Computed values

Within r²SCAN+rVV10+SOC, a neutral native Te interstitial in hexagonal W₂TiMoTe₈ (P6̄m2) (36 atoms per supercell) (remark: doubtful: the cells may differ in a second way, such as a distortion that only some of them made, so their differences needn't come from the stated change) is found to have a density of states within about 0.4 eV of the Fermi level of 0.232 states/eV per atom.
the hexagonal SrAl₂ (112̄0) surface (P6/mmm) (film thickness 6.9 Å) was studied in DFT (r2SCAN), where its work function equals 3.59 eV.
Within hybrid DFT (HSE06), a (111) surface slab of MoO₂ (roughly 8 Å in thickness, outermost O sites occupied by S) (remark: doubtful: the run may have ended in a false, metastable or unconverged electronic or spin state) is found to have an electron affinity of 5.32 eV.
S incorporated on the O sublattice (site 1 of 4) in monoclinic CoP₂O₇ (C2) (1 out of 21) was studied in GAM, where its net spin moment of the cell equals 13 μB and its largest spin moment on one atom equals 3.055 μB.